Simulation summary

Formula & Symmetry & Case & Theory & Remark & Resonance frequency for phonon scattering [THz] \\
\hline
4H-SiC & P63mc & As on C's site, 4H polytype, hexagonal (h) C site, charge +1 & r2SCAN + T-matrix & not checked against measurements; the defect's scattering is probably a little low; a weak resonance can come from the cell's size & 5.4 \\